According to PBEsol, substitutional B on Si sites at the CoSi(001)/TiN(111) interface (B20 CoSi, N-terminated TiN) (one solute per 1.15 nm² of interface, lattice-matched at 6:15 surface cells with a 0° twist, mismatch strain of 1.5% and -2.4% taken up by TiN) (remark: not checked against measurements; an idealized interface, with no sites tried inside the TiN; the interface was relaxed in a higher electronic state; the solute relaxes over 1 Å off that site) has an energy change on moving the solute from a substitutional site in bulk CoSi to the most stable segregation site of -0.58 eV.